DFT results

Si replacing C near the interface between nitrided SiO2 and the 4H-SiC(11-20) substrate, 6.8 Å into the 4H-SiC from interface 2, at a site bonded to 4 Si by TASK (remark: one site in one model; shallow levels aren't counted) → equilibrium defect charge at E_F − E_V = 0, referenced to the 4H-SiC valence band 1 e, stable charge state at the CBM of 4H-SiC 0.00 e
interstitial C defect in the near-interface region of an Al2O3/4H-SiC(0001) stack, 0.7 Å into the amorphous Al2O3 from interface 1, the Si face, (0001), of 4H-SiC against Al2O3, bonded to 1 C + 3 Si at charge +2, bonded to 4 Si at charge -2 by HISS (remark: one site in one model; shallow levels aren't counted; includes a wider rearrangement of the stack; the defect moves or rebonds away from this site; its depth differs with its charge) → equilibrium defect charge at E_F − E_V = 0, referenced to the 4H-SiC valence band 2 e, stable charge state at the CBM of 4H-SiC -2 e